DFT results

Crystal & Symmetry & System & Functional & Result \\
\hline
ordered AlTe$_{0.25}$Se$_{0.5}$S$_{0.25}$ & P3m1, No. 156 & +1.6% axial strain in the [1$\bar{1}$00] direction & SevenNet-l3i5+D3(BJ) (machine-learned potential) & strain energy 1.261 meV atom⁻¹; uniaxial stress (tension positive) 0.968 GPa \\
NiAl$_9$ & P$\bar{6}$m2, No. 187 & - & r²SCAN & cell volume per atom 15.2 Å3/atom \\